Calculated properties

Pb$_3$Sn$_2$S$_5$ (C2/m, no. 12), substitutional selenium on the sulfur site (site 1 of 3), 1/15 substitution by DFT-r2SCAN (remark: doubtful: the cells may differ in a second way, such as a distortion that only some of them made, so their differences needn't come from the stated change) -> theoretical widest gap near the Fermi level 0.653 eV, theoretical gap between filled and empty levels 0.653 eV
ordered Al0.5In0.5GaO3 (R3, no. 146) by r²SCAN+D3(BJ)-ATM -> theoretical widest gap near the Fermi level 3.486 eV, theoretical gap between filled and empty levels 3.486 eV